Simulation summary

According to r²SCAN, ZrNb2Al in P4/mmm has a worst-axis ρ_0λ of 12.0 ×10⁻¹⁶ Ω m².
At the r2SCAN+rVV10 level, C11H14N2O5 in P2_1 shows a m_e* of 3.50 m0.